Calculated properties

Formula  Theory  Remark  log10 of the crossing frequency in s⁻¹ through a single pore from the gas at 1 bar, 25 °C  log10 of the pre-exponential term of the membrane-crossing rate in s⁻¹ per pore, from feed gas at 1 bar and 25 °C  log10 of the crossing frequency in s⁻¹ through a single pore from the gas at 1 bar, 400 °C  log10 of the pre-exponential term of the membrane-crossing rate in s⁻¹ per pore, from feed gas at 1 bar and 400 °C
one Ar atom on free-standing monolayer h-BN with a divacancy  transition-state theory on r2SCAN+rVV10  not checked against measurements; bonds of the sheet break open; rough, by a factor of ten or more; no tunnelling  -40.0  5.3  -14.5  5.6